r2SCAN+rVV10 predicts that Cu2BeSiTe4 [I-42m, no. 121] has a net spin moment of 0.00 μ_B/atom.
r2SCAN+U gives MgFeO2 [P21/c] a cell volume per atom of 9.8 Å^3/atom.